First-principles data

We ran LDA on HfSe₂IBr [C2, No. 5] (remark: doubtful: it includes the strain energy of another functional's geometry) and found that its mixing energy relative to HfSe₂I₂ and HfSe₂Br₂ in the C2/m structure is 7.836 meV atom⁻¹.